DFT results

We ran r²SCAN on a neutral Ta monovacancy (V_Ta) in rhombohedral Zr3TaC2N2 (R-3m) (periodic cell with 32 atoms) and found that its mean outward shift of the defect site's first shell of neighbours is 0.090 Å and its largest shift of a host atom is 0.092 Å. When a neutral Sc monovacancy (V_Sc) (site 1 of 2) in hexagonal Sc2S (P6_3mc) (periodic cell with 24 atoms) is calculated with r²SCAN, the mean outward shift of the defect site's first shell of neighbours is -0.066 Å and the largest shift of a host atom is 0.076 Å. We ran r²SCAN on cubic Ta8Co15IrAl8 (F-43m) and found that its lattice constant a is 11.90 Å. When rhombohedral SrMg2Pt (R3m) is calculated with HSE, the density of states within about 0.2 eV of the Fermi level is 0.465 states/eV per atom and the mean Fermi velocity is 7.143 10⁵ m/s.